* BaGdS2 (R-3m), -2.4% biaxial strain in the (0001) plane: LDA net moment 1.70 μB/atom
* Ca2Al3Ga5 (Pm): LDA density of states within about 0.2 eV of the Fermi level 0.210 states/eV per atom
* RuNiPd4 (#38): PET-OMat-S (machine-learned potential) shear modulus (Hill average) 55.14 GPa, Young's modulus (Hill average) 149.9 GPa, Poisson's ratio (Hill average) 0.359, longitudinal speed of sound in a polycrystal 4.720 km/s, transverse speed of sound in a polycrystal 2.212 km/s, elastic Debye temperature 304.9 K
* Sc2H2FBr3 (#156): HSE06+D3 lattice constant a 3.496 Å, lattice constant c 13.09 Å, density 4.204 g/cm³, mean distance to the nearest neighbour 2.323 Å